Simulation summary

[PBEsol] Al3BP4 [P-43m]: calculated energy gap = 1.0 eV
[PBE] ordered In0.8Ga0.2P [R3m]: electron effective mass = 0.05 m0
[PBE] AgAuCu2Al8 [C222]: atomic volume = 16 Å3/atom
[LDA] Hf2S3Se [P3m1], P substituting for S (site 1 of 3), 1 in 12 (remark: doubtful): net spin magnetization integrated over the cell = 0.222 Bohr magnetons, maximum local spin moment = 0.027 Bohr magnetons
[r2SCAN] Na2PdC2 [P-3m1], (11-20) slab, 4.5 Å film: ionization potential (IP) = 3.3 eV
[PBE] Zr2NbN3 [P-3m1], C-on-N substitution (next to 6 Zr), 1 in 12: energy of substitution = 1.4 eV
[r2SCAN] AlGa2N3 [Fmm2], sheet, 3 layers: ionization potential (IP) = 5.7 eV
[PBEsol] orthorhombic MgGeN2 [Pna21], (100) surface, 5.5 Å film: CBM depth below vacuum = 3.4 eV
[LDA] NbAlN2 [P-3m1], (11-20) surface, 7.2 Å film: work function = 4.0 eV
[r²SCAN+rVV10] KAlF4 [I-4m2], (100) surface, 7.3 Å film: CBM depth below vacuum = 2.0 eV
[PBEsol] AgCu2Sn [Pmn2_1], (1 0 0) slab, 4.4 Å film: work function = 4.6 eV
[LDA] Ga5AlSb6 [P3m1], neutral missing Ga atom (site 1 of 5), 36-atom cell, from the pure elements (remark: doubtful: it includes the strain energy of another functional's geometry): ΔE_f = 2.2 eV
[PBE] CuAlH4 [Cmmm], (1 0 0) slab, 8.8 Å film: surface energy per unit area = 0.9 J m-2
[r2SCAN] Ti7WC4 [R3m]: density of states within about 0.4 eV of the Fermi energy = 0.584 states/eV per atom
[r2SCAN] PbBiSbO3S3 [P1]: D_calc = 6.321 g/cm³, mean nearest-neighbour distance = 2.235 Å, mean bond length at the Sb site for 3-fold coordination = 2.004 Å, mean bond length at the Bi site for 3-fold coordination = 2.215 Å
[MACE-MPA-0 (machine-learned potential)] FeCoNi [I4mm], (1 0 0) slab, 6.1 Å film: surface energy per unit area = 2.5 J m-2
[vdW-DF-cx] Ta4Co2N [Fd-3m], neutral B interstitial, 28-atom cell: density of states within about 0.4 eV of the Fermi energy = 0.926 states/eV per atom, spin polarization around the Fermi energy = -7.71 %, net spin magnetization integrated over the cell = 4.043 Bohr magnetons, maximum local spin moment = 0.595 Bohr magnetons
[SCAN] MgO: calculated energy gap = 5.5 eV [measured: band gap 7.77 eV]
[r2SCAN] R8 Ge [R-3], neutral interstitial Ge, 32-atom cell, from the pure elements (remark: doubtful: it includes the strain energy of another functional's geometry): ΔE_f = 3.2 eV
[r2SCAN] ordered Mg0.2Zn0.8O [Cm]: length of lattice vector a = 10.69 Å, b-axis lattice constant = 3.231 Å, unit-cell parameter c = 7.893 Å, ∠(a, c) of the conventional cell = 119.7 deg
[PBE] CoCuSn2 [P-3m1], (10-10) slab, 13.8 Å film (remark: doubtful: it includes the strain energy of another functional's geometry): surface energy per unit area = 1.0 J m-2
[LDA] SnZnSe2 [R3m], free-standing 2D crystal, 1 layer: electron effective mass = 0.40 m0
[PBEsol] ordered W0.5Mo0.5 [Imma], (0 1 0) slab, 8.9 Å film: density of states within about 0.2 eV of the Fermi energy = 0.820 states/eV per atom
[rev-vdW-DF2] Sb2OS2 [C2/m], sheet, 1 layer: electron effective mass = 0.67 m0